Crystal, Space group, System, Method, Remark, Result
wurtzite beryllium oxide, -, "interstitial antimony diffusion, singly negative", HSE06, -, (0 0 1) in-plane migration barrier 1.21 eV
Mg2ZnSe2S, Cmc21, interstitial H, HSE06, -, (1+/1-) transition level above the valence band 2.15 eV; (1+/1-) transition level below the conduction band 1.38 eV
hafnium oxysulfide, "P2_13, No. 198", native sulfur interstitial, r²SCAN with HSE06 band edges, -, (2+/0) transition level above the valence band 0.68 eV; (2+/0) transition level below the conduction band 3.33 eV; (0/2-) transition level above the valence band 3.04 eV; (0/2-) transition level below the conduction band 0.97 eV
B2 MnZn, "Pm-3m, No. 221", "neutral manganese monovacancy, Mn-rich growth conditions", r2SCAN, -, formation enthalpy 0.7 eV
Ca3Ag2Al7, R-3m, "(0001) surface, ending in half a plane of Al over Ca", r2SCAN, -, mean of the two principal surface stresses (tension positive) 1.6 N/m
O24P6V4Zn3, "P-1, No. 2", -, r²SCAN+U, -, theoretical electronic band gap 1.7 eV
Ga2OTi6(1 1 1) slab, "Fm-3m, No. 225", "outermost layer a half-occupied layer of O, subsurface Ti3Ga", r2SCAN, -, mean of the two principal surface stresses (tension positive) 1.1 N/m
Co13La6Sn(0 0 1) slab, "I4/mcm, No. 140", "outermost layer 2 La, subsurface La", r2SCAN, -, work function 2.6 eV
As3Sr2Zn2(0 1 0) slab, "C2/m, No. 12", "outermost layer As3Sr2Zn2, subsurface As3Sr2Zn2, from the bulk band edges", r2SCAN, -, IP 3.3 eV
B2IrV2, "Pnnm, No. 58", dilute-limit Co incorporation, r2SCAN, it replaces Ir, dissolution energy at saturation 0.08 eV; solute relaxation volume -3.7 Å³ per solute atom; magnetic moment m of the solute 1.5 μ_B
tetragonal barium yttrium tantalate, -, "barium monovacancy, Δμ at the growth limit of lowest defect ΔHf", r²SCAN with HSE06 band edges, further charges may be stable, defect formation energy of the +2 charge state for EF at the valence band edge 3.02 eV; defect formation energy of the 0 charge state for EF at the valence band edge 3.94 eV; defect formation energy of the -1 charge state for EF at the valence band edge 4.29 eV; defect formation energy of the -2 charge state for EF at the valence band edge 5.20 eV
ordered Sr0.75Ca0.25O(2 2 1) slab, "Cmmm, No. 65", "outermost layer Sr2O2, subsurface SrCaO2 and, on the other side, outermost layer SrCaO2, subsurface Sr2O2", r2SCAN, -, average surface formation energy 1.00 J/m2; energy of occupied surface states above the valence band maximum 0.31 eV; E_CBM − ESS (lowest unoccupied surface state) 0.72 eV; isotropic part of the mean tensile surface stress 0.7 N/m
Ba3Nb2O9Sr, "P6_3/m, No. 176", -, r2SCAN, -, heat of formation -3.2 eV per atom
O10P2Sn5(1 1 0) slab, "P-1, No. 2", "outermost layer O, subsurface Sn, from the bulk band edges", r2SCAN, -, electron affinity χ 2.6 eV
CoGa2Mn(1 0 2) slab, "P4/mmm, No. 123", "outermost layer Ga, subsurface MnCo", r2SCAN, -, work function 4.7 eV
MoPt2(0 0 1) slab, "Immm, No. 71", "outermost layer Pt, subsurface Mo", r2SCAN, -, γ_surf 2.5 J/m2